First-principles data

r2SCAN with a full core hole gives an O atom (neighbours Zn at 1.94 Å (which has 4 O), Zn at 1.95 Å (4 O), Zn at 2.09 Å (5 O), In at 2.15 Å (5 O)) in amorphous InZnO_x (In/Zn = 1/5) (quenched structure 4, no defects, broadening of 1 eV, energy axis shifted so the ZnO peak matches experiment) (remark: not checked against measurements; a learned potential made the glass) a peak cross-section of the O K-edge absorption (1st of 2 peaks) of 0.81 Mb and a peak cross-section of the O K-edge absorption (2nd of 2 peaks) of 0.90 Mb. DFT (PBEsol) gives the band of the skeletal bend at C bonded to three C and N (mixed with the rock of CH3 bonded to C; skeletal bend at Mo bonded to three N and Si; the higher in wavenumber of 2 such; one mode per cell) at the reacting site after the step Si-H* + Mo(NtBu)2(NMe2)2 → Si-Mo(NtBu)2(NMe2)* + HNMe2 on Si(100)-(2×1), with one H on each dimer atom (1.2 nm² cell) (remark: the product may have lower forms) a harmonic wavenumber of 448 cm-1. RPBE//rev-vdW-DF2 gives SiH3SiH2 adsorbed on Si-terminated IrSi(011) (axes b < a < c) precovered with 4.4 PF3 per nm² (1.57 nm² cell) (remark: the same calculation in rev-vdW-DF2 missed its lab check on clean surfaces; the surface itself rearranges; a bond is so stretched that an adsorbate may be little more than its pieces) a formation energy (against SiH4(g) and H2(g)) of 1.32 eV. DFT (r2SCAN) predicts that AlN:Te (P6_3mc, N_Te = 6.7×10²⁰ cm⁻³, substitutional on 1.39% of the N sublattice) (dopants neutral and periodically arranged, cell fixed at undoped r2SCAN, Wyckoff site symmetry m, no SOC) (remark: not checked against measurements; the valence band edge is ill-defined) has a computed mean energy of the majority-spin Te p level in the gap (above the valence band edge) of 0.53 eV, a computed bottom of the majority-spin Te p level in the gap (above the valence band edge) of 0.33 eV, a computed top of the majority-spin Te p level in the gap (above the valence band edge) of 0.73 eV, a filling of the majority-spin Te p level in the gap of 100 % and a share on Te of the majority-spin Te p level in the gap of 40 %. DD-PBE0 on HSE06 geometries gives interstitial Ir in alpha-quartz SiO2 [P3221] (charge 0, spin 1/2, about C1 symmetry, nucleus: Ir with 2 O at 1.97 to 2.11 Å and 1 Si at 2.25 Å, part of the defect and with the most spin) a net spin on the atom (in its Voronoi cell) of 0.910 electrons. r2SCAN+rVV10 predicts that Sr/Nb co-doped tetragonal HfO2 (P42/nmc) with 3.12% Sr and 6.25% Nb on the cation sites (zero stress, one Hf29Nb2SrO64 special quasirandom structure (SQS)) (remark: this method missed its lab check; the tetragonal cell is distorted, and is tetragonal only on average) has a mean static permittivity (at fixed strain) of 29.0, a lowest principal static permittivity (at fixed strain) of 22.6, a middle principal static permittivity (at fixed strain) of 30.6 and a highest principal static permittivity (at fixed strain) of 33.8. optB88-vdW//rev-vdW-DF2 predicts that the reaction AlH3(N(CH3)3)* → AlH3* + N(CH3)3* on Ir(111) precovered with 1.9 hfac per nm² (1.61 nm² cell, hfac: hexafluoroacetylacetonate) (remark: the same calculation in rev-vdW-DF2 missed its lab check on clean surfaces' barriers; the barrier may be too high, as the path starts above the reactants' lowest state; only an estimate, as no saddle converged; the clean surface's value is doubtful; the clean surface's cell may differ in width; further bonds break past the saddle) has an energy of the transition state less that on the clean surface, both relative to the gas of -0.04 eV. optB86b-vdW on r2SCAN geometries predicts that interstitial tantalum diffusion in WC (tungsten carbide) [P-6m2] (remark: not checked against measurements; a lower path may be missing) has a migration barrier (in all three dimensions) of 3.78 eV, a solution energy at the highest saddle (against bulk Ta) of 14.80 eV and a migration barrier as a true interstitial, never resting on a host atom's site of 3.02 eV.